DFT results

r2SCAN meta-GGA gives RuPdAcO₆ [P3̄1c] a Ru–O nearest-neighbor distance of 1.95 Å, a Pd–O nearest-neighbor distance of 2.00 Å and an Ac–O nearest-neighbor distance of 2.51 Å.